Simulation summary

| Compound | Method | Remark | log10 k_b (s⁻¹ per site, unit coverages) at 300 °C |
|---|---|---|---|
| the reaction Al(CH3)3Cl* → Al(CH3)2Cl* + CH3* on Rh(111) | harmonic transition-state theory on RPBE//rev-vdW-DF2 | an earlier saddle may be higher | 6.3 |